DFT results

crystal & symmetry & method & mean distance from Y to its 4 nearest neighbours [Å] \\
\hline
B4C2Rh4UY & Cmmm & PBEsol & 2.647 \\